[r2SCAN+rVV10, with independent particles] Pd2SbTe [P-6m2]: film's extinction coefficient k at 193 nm = 1.86, film's refractive index n at 193 nm = 1.30, thickness for an optical density of 3 at 193 nm = 59 nm